First-principles data

r²SCAN predicts that Ni5Zn2AlB2 in P4/mbm, no. 127 has a spectral width of the hyperbolic regime of 0.00 eV and a mean imaginary part of the interband dielectric function from 800 to 2500 nm of 42.

r²SCAN gives Gd2Zn17 in R-3m a spectral width of the hyperbolic regime of 0.00 eV and a mean imaginary part of the interband dielectric function from 800 to 2500 nm of 49.

r²SCAN gives AgGa in Pnma, no. 62 a spectral width of the hyperbolic regime of 0.00 eV and a mean imaginary part of the interband dielectric function from 800 to 2500 nm of 49.

r²SCAN gives La2MgCu3Zn4 in P-4m2, no. 115 a spectral width of the hyperbolic regime of 0.00 eV and a mean imaginary part of the interband dielectric function from 800 to 2500 nm of 40.

r²SCAN predicts that Zn2InSn2 in P4/mbm has a spectral width of the hyperbolic regime of 0.00 eV and a mean imaginary part of the interband dielectric function from 800 to 2500 nm of 108.

r²SCAN gives Hf2RhAl3 in R-3m, no. 166 a spectral width of the hyperbolic regime of 0.00 eV and a mean imaginary part of the interband dielectric function from 800 to 2500 nm of 39.

r²SCAN predicts that Mg5Rh6Bi in Cmmm, no. 65 has a spectral width of the hyperbolic regime of 0.00 eV and a mean imaginary part of the interband dielectric function from 800 to 2500 nm of 24.

r²SCAN predicts that Zr5Cu4Zn in P4/mmm, no. 123 has a spectral width of the hyperbolic regime of 0.00 eV and a mean imaginary part of the interband dielectric function from 800 to 2500 nm of 39.

r²SCAN gives Sr2Pd3In2 in C2/m, no. 12 a spectral width of the hyperbolic regime of 0.00 eV and a mean imaginary part of the interband dielectric function from 800 to 2500 nm of 35.

r²SCAN predicts that Ag3Zn5 in Cmmm, no. 65 has a spectral width of the hyperbolic regime of 0.00 eV and a mean imaginary part of the interband dielectric function from 800 to 2500 nm of 21.

r²SCAN gives NiPt2Ag in R-3m, no. 166 a spectral width of the hyperbolic regime of 0.00 eV and a mean imaginary part of the interband dielectric function from 800 to 2500 nm of 37.

r²SCAN gives Sr2PdPt4Sb3 in P-4m2, no. 115 a spectral width of the hyperbolic regime of 0.00 eV and a mean imaginary part of the interband dielectric function from 800 to 2500 nm of 21.